Calculated properties

an MFM capacitor of tetragonal (P4mm) BaTiO$_3$ (001) with its Rh-terminated RhAl(001) top and bottom electrodes shorted (16 cation planes thick, ending in TiO2 below and BaO above, CsCl-type RhAl strained to fit the film, abrupt single-domain model, polarized toward the top interface) was studied in HSE06 band edges on the r²SCAN+rVV10 line-up (remark: this method missed its lab check; the electrode is strained by up to 5.7%), where its electron barrier Φ$_e$ at the interface with negative bound polarization charge equals 0.71 eV, its φ$_{Bn}$ at the interface where P points from the film into the electrode equals 0.86 eV, its hole injection barrier at the electrode from which the polarization points away equals 2.63 eV and its hole barrier height for polarization directed toward the interface equals 2.48 eV.
Within HSE06 band edges on the r²SCAN+rVV10 line-up, a shorted capacitor of tetragonal (P4mm) PbTiO3 (001) between Pt(001) electrodes (17 cation planes thick, ending in TiO2, at -2% biaxial strain, fcc Pt strained to fit the film, abrupt single-domain model) (remark: this method missed its lab check) is found to have an electron barrier Φ$_e$ at the interface with negative bound polarization charge of 1.74 eV, a φ$_{Bn}$ at the interface where P points from the film into the electrode of 1.96 eV, a hole injection barrier at the electrode from which the polarization points away of 1.28 eV and a hole barrier height for polarization directed toward the interface of 1.06 eV.
a shorted PbTiO$_3$ FeCAP (P4mm phase, (001) orientation) with SrO-terminated SrRuO$_3$(001) on both sides (17 cation planes thick, ending in TiO2, cubic perovskite SrRuO3 strained to fit the film, abrupt single-domain model, with Hf in place of all the outermost cations at its top interface, polarized away from the top interface) was studied in RPBE on r²SCAN+rVV10 geometries (remark: the same calculation in HSE06 missed its lab check; sensitive to spin; carriers spilled into the film in r2SCAN+rVV10, so barriers and fields reflect a pinned band edge, not the interface), where its electron barrier Φ$_e$ at the interface with negative bound polarization charge equals 0.83 eV, its φ$_{Bn}$ at the interface where P points from the film into the electrode equals -0.35 eV, its hole injection barrier at the electrode from which the polarization points away equals 0.88 eV and its hole barrier height for polarization directed toward the interface equals 2.06 eV.
Within TASK on r²SCAN+rVV10 geometries, a shorted metal-ferroelectric-metal structure of Pca2_1 Hf$_{0.5}$Zr$_{0.5}$O$_2$(111) with Ru(0001) as top and bottom electrodes (6 cation planes thick, ordered alloy, hcp Ru strained to fit the film, abrupt single-domain model, polarization counted from cubic fluorite, with 1/2 O removed and 1/2 N added for each outermost cation at its top interface, polarized away from the top interface) (remark: the same calculation in HSE06 missed its lab check) is found to have an electron barrier Φ$_e$ at the interface with negative bound polarization charge of 2.00 eV, a φ$_{Bn}$ at the interface where P points from the film into the electrode of 2.42 eV, a hole injection barrier at the electrode from which the polarization points away of 3.32 eV and a hole barrier height for polarization directed toward the interface of 2.90 eV.
a metal-ferroelectric-metal stack of (001)-oriented P4mm BaTiO$_3$ and Pt(001) electrodes at zero bias (thickness 17 cation planes, terminated by TiO$_2$, in-plane biaxial strain -1%, face-centered cubic platinum strained to match the ferroelectric, abrupt junctions, single-domain state) was studied in LDA on r²SCAN+rVV10 geometries (remark: the same calculation in HSE06 missed its lab check; sensitive to the k-mesh; carriers spilled into the film in r2SCAN+rVV10, so barriers and fields reflect a pinned band edge, not the interface), where its electron barrier Φ$_e$ at the interface with negative bound polarization charge equals 0.32 eV, its φ$_{Bn}$ at the interface where P points from the film into the electrode equals -0.32 eV, its hole injection barrier at the electrode from which the polarization points away equals 1.46 eV and its hole barrier height for polarization directed toward the interface equals 2.10 eV.
Within HSE06 band edges on the r²SCAN+rVV10 line-up, a shorted metal-ferroelectric-metal structure of Pca2_1 Hf$_{0.5}$Zr$_{0.5}$O$_2$(001) with W(110) as top and bottom electrodes (8 cation layers, chemically ordered alloy, body-centered cubic W strained into lattice match with the film, sharp-interface monodomain model, P relative to Fm-3m fluorite, top-interface F excess of 1/2 per terminating cation, polarized from bottom to top) (remark: this method missed its lab check) is found to have an electron barrier Φ$_e$ at the interface with negative bound polarization charge of 2.14 eV, a φ$_{Bn}$ at the interface where P points from the film into the electrode of 2.40 eV, a hole injection barrier at the electrode from which the polarization points away of 3.66 eV and a hole barrier height for polarization directed toward the interface of 3.40 eV.
Within PBEsol on r²SCAN+rVV10 geometries, a metal-ferroelectric-metal stack of (001)-oriented P4mm KNbO$_3$ and Al(001) electrodes at zero bias (17 cation planes thick, ending in KO, fcc Al strained to fit the film, abrupt single-domain model) (remark: the same calculation in HSE06 missed its lab check; an electrode reconstructed; sensitive to the k-mesh; carriers spilled into the film in r2SCAN+rVV10, so barriers and fields reflect a pinned band edge, not the interface) is found to have an electron barrier Φ$_e$ at the interface with negative bound polarization charge of -0.21 eV, a φ$_{Bn}$ at the interface where P points from the film into the electrode of -0.45 eV, a hole injection barrier at the electrode from which the polarization points away of 1.75 eV and a hole barrier height for polarization directed toward the interface of 1.98 eV.
a shorted capacitor of polar (Pca21) Hf0.5Zr0.5O2 (001) between Mo(110) electrodes (8 cation planes thick, ordered alloy, bcc Mo strained to fit the film, abrupt single-domain model, polarization counted from cubic fluorite, with 1/2 O added for each outermost cation at its top interface, polarized toward the top interface) was studied in r²SCAN+rVV10 (remark: the same calculation in HSE06 missed its lab check), where its electron barrier Φ$_e$ at the interface with negative bound polarization charge equals 1.59 eV, its φ$_{Bn}$ at the interface where P points from the film into the electrode equals 1.50 eV, its hole injection barrier at the electrode from which the polarization points away equals 3.01 eV and its hole barrier height for polarization directed toward the interface equals 3.11 eV.
a parallel-plate capacitor of wurtzite-type GaN(0001) with both Ir(111) plates grounded (8 cation planes in the film, lattice mismatch taken up by straining the fcc iridium, sharp-interface monodomain model) was studied in PBEsol on r²SCAN+rVV10 geometries (remark: the same calculation in HSE06 missed its lab check; in GaN, electron barriers came out too high and hole barriers too low), where its electron barrier Φ$_e$ at the interface with negative bound polarization charge equals 0.81 eV, its φ$_{Bn}$ at the interface where P points from the film into the electrode equals 1.33 eV, its hole injection barrier at the electrode from which the polarization points away equals 1.10 eV and its hole barrier height for polarization directed toward the interface equals 0.57 eV.
Within PBEsol on r²SCAN+rVV10 geometries, a parallel-plate capacitor of wurtzite-type AlN(0001) with both Pt(111) plates grounded (10 cation planes in the film, lattice mismatch taken up by straining the fcc platinum, sharp-interface monodomain model) (remark: the same calculation in HSE06 missed its lab check; an electrode reconstructed) is found to have an electron barrier Φ$_e$ at the interface with negative bound polarization charge of 2.96 eV, a φ$_{Bn}$ at the interface where P points from the film into the electrode of 2.99 eV, a hole injection barrier at the electrode from which the polarization points away of 1.26 eV and a hole barrier height for polarization directed toward the interface of 1.24 eV.
Within PBEsol in Quantum ESPRESSO on r²SCAN+rVV10 geometries, a Pca2_1 Hf$_{0.5}$Zr$_{0.5}$O$_2$(001) ferroelectric capacitor with Co-terminated CoSi$_2$(001) electrodes under short-circuit boundary conditions (8-cation-layer single-domain film, chemically ordered alloy, fluorite-type CoSi$_2$ electrodes strained to match it, atomically abrupt interfaces, cubic fluorite as the polarization reference) (remark: the same calculation in HSE06 missed its lab check; the electrode is strained by up to 5.1%) is found to have an electron barrier Φ$_e$ at the interface with negative bound polarization charge of 1.38 eV, a φ$_{Bn}$ at the interface where P points from the film into the electrode of 2.46 eV, a hole injection barrier at the electrode from which the polarization points away of 2.69 eV and a hole barrier height for polarization directed toward the interface of 1.61 eV.
Within PBEsol on r²SCAN+rVV10 geometries, an MFM capacitor at V = 0 (film: Pca21 ZrO$_2$ (001), both electrodes: RuO$_2$ (100) with O termination) (8 cation planes thick, rutile RuO2 strained to fit the film, abrupt single-domain model, polarization counted from cubic fluorite, polarity named as it started) (remark: the same calculation in HSE06 missed its lab check; the film's middle turned into the tetragonal phase; an electrode reconstructed; sensitive to spin) is found to have an electron barrier Φ$_e$ at the interface with negative bound polarization charge of 2.31 eV, a φ$_{Bn}$ at the interface where P points from the film into the electrode of 2.38 eV, a hole injection barrier at the electrode from which the polarization points away of 1.74 eV and a hole barrier height for polarization directed toward the interface of 1.68 eV.
a Pca2_1 ZrO$_2$(001) ferroelectric capacitor with Ni-terminated NiSi$_2$(001) electrodes under short-circuit boundary conditions (8 cation layers thick, fluorite-type NiSi$_2$ strained to match the film, abrupt interfaces, single domain, polarization relative to cubic fluorite) was studied in r²SCAN+rVV10 (remark: the same calculation in HSE06 missed its lab check; the electrode is strained by up to 5.8%), where its electron barrier Φ$_e$ at the interface with negative bound polarization charge equals 2.40 eV, its φ$_{Bn}$ at the interface where P points from the film into the electrode equals 2.53 eV, its hole injection barrier at the electrode from which the polarization points away equals 1.98 eV and its hole barrier height for polarization directed toward the interface equals 1.85 eV.
Within RPBE on r²SCAN+rVV10 geometries, a shorted BaTiO$_3$ FeCAP (P4mm phase, (001) orientation) with RuO$_2$-terminated SrRuO$_3$(001) on both sides (17 cation planes thick, ending in BaO, cubic perovskite SrRuO3 strained to fit the film, abrupt single-domain model, with Pb in place of all the outermost cations at its top interface, polarized toward the top interface) (remark: the same calculation in HSE06 missed its lab check; sensitive to spin; a band edge may be pinned at the Fermi level) is found to have an electron barrier Φ$_e$ at the interface with negative bound polarization charge of 0.87 eV, a φ$_{Bn}$ at the interface where P points from the film into the electrode of 0.19 eV, a hole injection barrier at the electrode from which the polarization points away of 1.02 eV and a hole barrier height for polarization directed toward the interface of 1.70 eV.
a parallel-plate capacitor of wurtzite-type ZnO(0001) with both Rh(111) plates grounded (8 cation planes in the film, lattice mismatch taken up by straining the fcc rhodium, sharp-interface monodomain model) was studied in spin-polarized r²SCAN+rVV10 on geometries relaxed without spin (remark: the same calculation in HSE06 missed its lab check; carriers spilled into the film in r2SCAN+rVV10, so barriers and fields reflect a pinned band edge, not the interface), where its electron barrier Φ$_e$ at the interface with negative bound polarization charge equals -0.35 eV, its φ$_{Bn}$ at the interface where P points from the film into the electrode equals 0.35 eV, its hole injection barrier at the electrode from which the polarization points away equals 1.54 eV and its hole barrier height for polarization directed toward the interface equals 0.84 eV.
Within PBEsol in Quantum ESPRESSO on r²SCAN+rVV10 geometries, the VN/Al$_{0.67}$Sc$_{0.33}$N/VN stack in short circuit ((0001)-oriented wurtzite film, N-terminated (111) electrodes) (film thickness 8 cation planes, less abundant cation ordered in zigzag chains, rock-salt-structured VN strained in-plane to match the film, atomically sharp interfaces, single-domain state) (remark: the same calculation in HSE06 missed its lab check; an electrode reconstructed; sensitive to spin) is found to have an electron barrier Φ$_e$ at the interface with negative bound polarization charge of 1.93 eV, a φ$_{Bn}$ at the interface where P points from the film into the electrode of 1.89 eV, a hole injection barrier at the electrode from which the polarization points away of 0.78 eV and a hole barrier height for polarization directed toward the interface of 0.82 eV.
Within r²SCAN+rVV10, an MFM capacitor of tetragonal (P4mm) PbTiO$_3$ (001) with its Co-terminated CoAl(001) top and bottom electrodes shorted (monodomain ferroelectric of 17 cation planes with TiO$_2$ terminations, CsCl-type CoAl epitaxially strained to it, atomically sharp interfaces) (remark: the same calculation in HSE06 missed its lab check; carriers spilled into the film in r2SCAN+rVV10, so barriers and fields reflect a pinned band edge, not the interface) is found to have an electron barrier Φ$_e$ at the interface with negative bound polarization charge of 0.91 eV, a φ$_{Bn}$ at the interface where P points from the film into the electrode of -0.31 eV, a hole injection barrier at the electrode from which the polarization points away of 1.08 eV and a hole barrier height for polarization directed toward the interface of 2.31 eV.
Within r²SCAN+rVV10, a shorted capacitor of polar (Pca21) Hf0.5Zr0.5O2 (001) between TaN(110) electrodes (8 cation planes thick, ordered alloy, rock-salt TaN strained to fit the film, abrupt single-domain model, polarization counted from cubic fluorite) (remark: the same calculation in HSE06 missed its lab check) is found to have an electron barrier Φ$_e$ at the interface with negative bound polarization charge of 1.64 eV, a φ$_{Bn}$ at the interface where P points from the film into the electrode of 0.97 eV, a hole injection barrier at the electrode from which the polarization points away of 2.95 eV and a hole barrier height for polarization directed toward the interface of 3.63 eV.
a metal-ferroelectric-metal stack of (001)-oriented P4mm BaTiO$_3$ and Cr(001) electrodes at zero bias (single-domain TiO$_2$-terminated slab, 17 cation layers thick, bcc Cr constrained to the slab's in-plane lattice, abrupt contacts) was studied in spin-polarized r²SCAN+rVV10 on geometries relaxed without spin (remark: the same calculation in HSE06 missed its lab check; sensitive to spin; carriers spilled into the film in r2SCAN+rVV10, so barriers and fields reflect a pinned band edge, not the interface), where its electron barrier Φ$_e$ at the interface with negative bound polarization charge equals 0.23 eV, its φ$_{Bn}$ at the interface where P points from the film into the electrode equals 0.05 eV, its hole injection barrier at the electrode from which the polarization points away equals 1.98 eV and its hole barrier height for polarization directed toward the interface equals 2.16 eV.
the HfN/AlN/HfN stack in short circuit ((0001)-oriented wurtzite film, N-terminated (111) electrodes) (film: 8 cation layers, single domain, electrodes: cubic (B1) HfN strained to film, interfaces: abrupt) was studied in PBEsol with a finer k-mesh on r²SCAN+rVV10 geometries (remark: the same calculation in HSE06 missed its lab check), where its electron barrier Φ$_e$ at the interface with negative bound polarization charge equals 0.78 eV, its φ$_{Bn}$ at the interface where P points from the film into the electrode equals 2.38 eV, its hole injection barrier at the electrode from which the polarization points away equals 3.48 eV and its hole barrier height for polarization directed toward the interface equals 1.87 eV.
Within LDA on r²SCAN+rVV10 geometries, a wurtzite AlN(0001) capacitor with shorted VN(110) electrodes (film: 8 cation layers, single domain, electrodes: cubic (B1) VN strained to film, interfaces: abrupt) (remark: the same calculation in HSE06 missed its lab check; the electrode is strained by up to 7.3%; an electrode reconstructed) is found to have an electron barrier Φ$_e$ at the interface with negative bound polarization charge of 2.66 eV, a φ$_{Bn}$ at the interface where P points from the film into the electrode of 2.21 eV, a hole injection barrier at the electrode from which the polarization points away of 1.64 eV and a hole barrier height for polarization directed toward the interface of 2.10 eV.
Within TASK on r²SCAN+rVV10 geometries, an MFM capacitor of tetragonal (P4mm) PbTiO$_3$ (001) with its Ru-terminated RuAl(001) top and bottom electrodes shorted (monodomain ferroelectric of 17 cation planes with TiO$_2$ terminations, CsCl-type RuAl epitaxially strained to it, atomically sharp interfaces) (remark: the same calculation in HSE06 missed its lab check; the electrode is strained by up to 8.0%; carriers spilled into the film in r2SCAN+rVV10, so barriers and fields reflect a pinned band edge, not the interface) is found to have an electron barrier Φ$_e$ at the interface with negative bound polarization charge of 0.83 eV, a φ$_{Bn}$ at the interface where P points from the film into the electrode of -0.31 eV, a hole injection barrier at the electrode from which the polarization points away of 1.68 eV and a hole barrier height for polarization directed toward the interface of 2.83 eV.
a shorted capacitor of wurtzite Al0.67Sc0.33N (0001) between N-ended ZrN(111) electrodes (8 cation planes thick, ordered alloy with zigzag chains of the rarer cation, rock-salt ZrN strained to fit the film, abrupt single-domain model) was studied in r²SCAN+rVV10 (remark: the same calculation in HSE06 missed its lab check; an electrode reconstructed), where its electron barrier Φ$_e$ at the interface with negative bound polarization charge equals 2.05 eV, its φ$_{Bn}$ at the interface where P points from the film into the electrode equals 1.26 eV, its hole injection barrier at the electrode from which the polarization points away equals 1.08 eV and its hole barrier height for polarization directed toward the interface equals 1.87 eV.
a shorted metal-ferroelectric-metal structure of Pca2_1 Hf$_{0.5}$Zr$_{0.5}$O$_2$(001) with Cu(110) as top and bottom electrodes (8-cation-layer film, cation-ordered, fcc Cu electrodes strained to the film's lattice, monodomain, sharp interfaces, polarization referenced to the cubic fluorite phase) was studied in LDA on r²SCAN+rVV10 geometries (remark: the same calculation in HSE06 missed its lab check), where its electron barrier Φ$_e$ at the interface with negative bound polarization charge equals 1.63 eV, its φ$_{Bn}$ at the interface where P points from the film into the electrode equals 1.71 eV, its hole injection barrier at the electrode from which the polarization points away equals 2.35 eV and its hole barrier height for polarization directed toward the interface equals 2.27 eV.